BaIrPdIn2 intermetallic [P4/nmm], (100) face, 4.7 Å thick film by HSEsol+SOC => calculated band gap 0.00 eV
Hf3S2SeTe3, neutral Se-on-Te antisite in a sheet, calculated in a cell of 36 atoms by TASK => electron affinity 4.23 eV
MgY4AuZn2 intermetallic [R-3m], neutral Mg vacancy, calculated in a cell of 32 atoms by HSE06 => density of states within about 0.4 eV of the Fermi level 0.621 states/eV per atom
titanium copper oxide Ti3Cu2O [P4132], Mn dopant on a Cu site, 1 in every 8 substituted by r2SCAN (remark: doubtful: the cells may be in different spin or electronic states, so their differences needn't come from the stated change) => density of states within about 0.4 eV of the Fermi level 0.771 states/eV per atom
ordered Sr0.5Ca0.5S [I41/amd] by MACE-MPA-0 (machine-learned potential) => elastic constant C44 29.97 GPa, highest zone-centre vibration of the computed cell 217.1 cm⁻¹, Poisson's ratio (Hill average) 0.228, longitudinal speed of sound in a polycrystal 5.733 km/s, transverse speed of sound in a polycrystal 3.404 km/s, elastic Debye temperature 380.5 K
AlGa2BP4 [P3m1], Se dopant on a P site (next to 1 Al and 3 Ga), 1 in every 16 substituted by LDA (remark: doubtful: it includes the strain energy of another functional's geometry) => substitution energy 0.52 eV
TiCu7Al5 [C2], Si substituting for Al (next to 6 Cu), 1 in 10 by PBEsol => substitution energy -0.01 eV
Co3PtPd2 intermetallic [C2/m], (100) face, 5.5 Å thick film by HSE06 (remark: doubtful: the cells may be in different spin or electronic states, so their differences needn't come from the stated change) => density of states within about 0.2 eV of the Fermi level 0.309 states/eV per atom, spin polarisation near the Fermi level -20.25 %, largest spin moment on one atom 2.396 μB
Bi2Si3O9 [P63/m], Nb substituting for Bi, 1 in 4 by RS-DDH (remark: doubtful: the run may have ended in a false, metastable or unconverged electronic or spin state) => calculated widest gap near the Fermi level 2.436 eV, calculated gap between filled and empty levels 0.000 eV
Ta2Rh3 intermetallic [Fdd2], (010) face, 13.1 Å thick film by r²SCAN+SOC (remark: doubtful: it includes the strain energy of another functional's geometry) => surface energy 2.90 J/m2
Ta3Cu2 intermetallic [I4/mmm], neutral Ta vacancy (9-fold site), 25-site supercell, μ_Cu at the Cu-rich limit by PBEsol => formation energy 2.88 eV
CaPd2Sn intermetallic [Pna21] by r2SCAN => lattice constant a 7.546 Å, lattice constant b 6.233 Å, lattice constant c 7.159 Å, density 7.331 g/cm³, mean distance to the nearest neighbour 2.742 Å, shortest distance between two atoms 2.650 Å
Al2Cu2PtRhTi2 [P-4m2] by r²SCAN+SOC => density of states within about 0.4 eV of the Fermi level 0.520 states/eV per atom
SnSr3Ge2F18 [Immm] by SevenNet-0 (machine-learned potential) => highest zone-centre vibration of the computed cell 620.1 cm⁻¹, energy of mixing from SrSnF6 and SrGeF6 in the Fm-3m structure 3.164 meV/atom
Zr4Hf4C4N [C2/m] by r²SCAN+SOC (remark: doubtful: the average over energy may be far from the value at the Fermi level itself, and can even change the other way) => density of states within about 0.4 eV of the Fermi level 0.346 states/eV per atom
Au2N4TeSe [P1] by OFR2 (remark: doubtful: it includes the strain energy of another functional's geometry) => energy of mixing from AuN2Te and AuN2Se in the P-1 structure 1.624 meV/atom
zincblende gallium(III) phosphide [F-43m], vanadium dopant on a Ga site, 1 in every 27 substituted by PBEsol => substitution energy 1.22 eV
yttrium aluminum nitride Y6Al2N [Fm-3m], (111) face, 16.4 Å thick film by PET-MAD-S 1.6 (machine-learned potential) => surface energy 1.11 J/m2
tantalum ruthenium selenide Ta3RuSe8 [Cm], neutral Ta vacancy (site 1 of 2), calculated in a cell of 24 atoms by r2SCAN => density of states within about 0.4 eV of the Fermi level 0.551 states/eV per atom
zirconium nickel germanide Zr4Ni7Ge6 [Im-3m], Sb dopant on a Ge site, 1 in every 12 substituted by PBEsol => substitution energy 0.63 eV
Sr2Au2Bi, (110) film, about 14 Å thick (on the ordered crystal's own axes), with La for the outermost Sr by PBEsol => density of states within about 0.2 eV of the Fermi level 0.492 states/eV per atom
tantalum chromium gallium carbide TaCrGaC [P-3m1], (11-20) face, 6.0 Å thick film by r²SCAN+rVV10 => work function 3.97 eV
ZnMgSSe [P63mc] by AM05 => calculated band gap 2.15 eV
Ga3NPAs [Imm2] by mBEEF (remark: doubtful: it includes the strain energy of another functional's geometry) => formation energy -0.25 eV/atom
Ti3Co3Pt2Al2 intermetallic [C2/m] by GAM => density of states within about 0.4 eV of the Fermi level 0.860 states/eV per atom, spin polarisation near the Fermi level 8.01 %, largest spin moment on one atom 1.473 μB
Zr2TiRh3 intermetallic [Immm], (001) face, 21.9 Å thick film by SG4 => density of states within about 0.2 eV of the Fermi level 0.543 states/eV per atom
WTiSiC3 [P3m1] by PBEsol => lowest optical phonon at the zone centre (negative if imaginary) 69.59 cm⁻¹
La9Ga4 intermetallic [I4/m], (101) face, 9.3 Å thick film by r²SCAN+D3(BJ)+SOC (remark: doubtful: it includes the strain energy of another functional's geometry) => surface energy 0.99 J/m2
cesium silver vanadium sulfide Cs2AgVS4 [Fddd], (010) face, 7.0 Å thick film by HSE06 => mean distance to the nearest neighbour 2.487 Å, distance between the film's outermost nuclei 5.222 Å, shortest distance between two atoms 2.127 Å
HfBi2Cu2O4S2 [Fmmm] by SCAN0 => calculated band gap 2.36 eV
Ir5RhAl6 intermetallic [Cmmm] by HISS => density of states within about 0.4 eV of the Fermi level 0.172 states/eV per atom
barium bismuth fluoride BaBi2F12 [P-1], Cl dopant on a F site (site 4 of 6), 1 in every 24 substituted by r²SCAN+D3(BJ) => calculated widest gap near the Fermi level 5.289 eV, calculated gap between filled and empty levels 2.215 eV